Simulation summary

| crystal | system | method | remark | substitutional gallium energy relative to the most stable gallium state there [eV] | energy difference between the substitutional Ga–vacancy pair on Ru sites and the most stable state of Ga there [eV] |
|---|---|---|---|---|---|
| Ga transport along the coincidence interface of Ru(0001) with TiN(111), Ti-terminated | periodic interface cell with 16:13 surface cells, 13.9° between the lattices, TiN strain 0.3% × 0.3% | RPBE | the same calculation in r2SCAN missed its lab check; an idealized interface | 0.00 | 1.36 |